First-principles data

* Na3CrPu2Te6 [C2/m]: HSE06 theoretical band gap 0.87 eV